Calculated properties

At the r2SCAN+rVV10 level, a (0001)-oriented rhodium(III) oxide hydroxide surface in R-3m, no. 166 (alternative slab cut) (remark: may be polar) shows a specific surface energy of 1.8 J/m².
At the r2SCAN+rVV10 level, a (2 0 1)-oriented ThP2 surface in P21/m, no. 11 shows a specific surface energy of 1.1 J/m².
At the r2SCAN+rVV10 level, a (0001)-oriented lithium borocarbide surface in P63/mmc, no. 194 (alternative slab cut) (remark: may be polar) shows a specific surface energy of 2.2 J/m².
At the DFT-PBE level, the (211) surface of La3Pb in Pm-3m shows a specific surface energy of 0.8 J/m².
At the DFT-r2SCAN level, the (102) surface of BaNiSi in Pnma (no spin) shows a specific surface energy of 0.8 J/m².
At the r2SCAN+rVV10 level, a (3 1 0)-oriented lithium aluminide surface in Pm-3m, no. 221 shows a specific surface energy of 0.9 J/m².
At the DFT-r2SCAN level, a (10-12)-oriented PrPdP surface in P63/mmc, no. 194 shows a specific surface energy of 1.1 J/m².
According to DFT-r2SCAN, a (3 3 1)-oriented L21 Pd2ZrIn surface has a specific surface energy of 1.5 J/m².
At the r2SCAN+rVV10 level, a (0 0 1)-oriented Ba2RhIrSb2 surface in P-4m2, no. 115 shows a specific surface energy of 0.3 J/m².
At the DFT-r2SCAN level, a (2 1 1)-oriented CsCl-type rhodium aluminide surface shows a specific surface energy of 2.3 J/m².
At the r2SCAN+rVV10 level, a (0001)-oriented BaAlGeH surface in P3m1, no. 156 (remark: may be polar) shows a specific surface energy of 1.1 J/m².
At the DFT-r2SCAN level, the (001) surface of CaAcSi2 in Pmmn shows a specific surface energy of 0.6 J/m².
According to DFT-PBE, a (0 0 1)-oriented La2AlGe surface in I-4m2, no. 119 has a specific surface energy of 0.5 J/m².
According to DFT-r2SCAN, a (0001)-oriented BaScCu8 surface in R-3m, no. 166 has a specific surface energy of 0.7 J/m².
According to DFT-r2SCAN, a (1 1 2)-oriented Pt5GaP surface in P4/mmm, no. 123 has a specific surface energy of 1.5 J/m².
At the r2SCAN+rVV10 level, the (001) surface of Y2RuIn in P4/mmm shows a specific surface energy of 1.2 J/m².